formula, symmetry, system, method, result
rocksalt ZnO, "Fm-3m, cubic", +0.75% uniaxial strain along [001], PET-OMat-S (machine-learned potential), "energy relative to the unstrained cell 0.143 meV/atom; uniaxial stress, positive in tension 0.653 GPa"
cubic Ba2AlNbO6, "Fm-3m, cubic", -1% biaxial strain in the (111) plane, DFT-r2SCAN, "energy relative to the unstrained cell 3.547 meV/atom; mean in-plane stress, positive in tension -4.183 GPa"
rhombohedral TiSHCl, "R3m, rhombohedral", -0.8% biaxial strain in the (0001) plane, CHGNet 0.3.0+D3(BJ) (machine-learned potential), "energy relative to the unstrained cell 1.051 meV/atom; mean in-plane stress, positive in tension -1.357 GPa"
IrSi, P21/c, -1.2% biaxial strain in the (001) plane, PET-OMat-S (machine-learned potential), "energy relative to the unstrained cell 3.939 meV/atom; mean in-plane stress, positive in tension -3.676 GPa"